Computed values

Q: What does PBE0-D3(BJ)/SMD//B3LYP-D4 with no outer waters give for the aqueous conversion of [Co(C2H3N3)2(H2O)4]²⁺ (octahedral, quartet, ligand bound by 2 ring N, protonated at ring N ×2) to [Co(C2H3N3)2(H2O)3]²⁺ (trigonal bipyramidal, quartet, ligand bound by 2 ring N, protonated at ring N ×2) (balanced by liquid water; ligand, in any protonation state: 1,2,4-triazole) (remark: not checked against measurements)?
A: The Gibbs energy change under standard-state conditions at 25 °C is 15.6 kJ/mol.

Q: What does PBE0-D3(BJ)/SMD//B3LYP-D4 with no outer waters give for the aqueous conversion of C10H16N2O8 (singlet, protonated at amine N ×2 and carboxyl O ×2) to C10H16N2O8 (singlet, closed by a hydrogen bond from an acidic OH to another of its oxygens, protonated at amine N ×2 and carboxyl O ×2) (ligand, in any protonation state: ethylenediaminetetraacetate) (remark: not checked against measurements)?
A: The Gibbs energy change under standard-state conditions at 25 °C is -7.3 kJ/mol.

Task: estimate the PBE0-D3(BJ)/SMD//B3LYP-D4 with no outer waters result for the aqueous conversion of [MoO2(C6H5O)(OH)(H2O)2] (distorted octahedral, singlet, ligand bound by 1 phenolic O) to [MoO2(C6H5O)(OH)] (tetrahedral, singlet, ligand bound by 1 phenolic O) (balanced by liquid water; ligand, in any protonation state: phenolate) (remark: not checked against measurements).
Answer: Gibbs energy change under standard-state conditions at 25 °C -12.6 kJ/mol

Q: What does PBE0-D3(BJ)/SMD//B3LYP-D4 with no outer waters give for the aqueous conversion of [ZnF(H2O)5]⁺ (octahedral, singlet) to [ZnF(H2O)3]⁺ (tetrahedral, singlet) (balanced by liquid water) (remark: not checked against measurements)?
A: The Gibbs energy change under standard-state conditions at 25 °C is 8.1 kJ/mol.